| crystal | system | method | normal stress σ_n (ε = 18%) [GPa] | normal stress σ_n (ε = 21%) [GPa] | normal stress σ_n (ε = 24%) [GPa] | normal stress σ_n (ε = 27%) [GPa] | normal stress σ_n (ε = 30%) [GPa] | normal stress σ_n (ε = 30.75%) [GPa] |
|---|---|---|---|---|---|---|---|---|
| perfect fcc lattice of copper | strained in tension perpendicular to (551) at 0 K, lateral lattice vectors frozen, shear not allowed, minimal cell and hence no slip, tensile stress > 0 | RPBE | 15.5 | 16.1 | 16.5 | 16.6 | 16.6 | 16.6 |